DFT results

We ran TM on CsOsF6 (R-3m) and found that its magnetic moment per atom is 0.38 Bohr magnetons per atom.

When paramelaconite (Cu4O3) is calculated with LDA, the magnetic moment per atom is 0.08 Bohr magnetons per atom.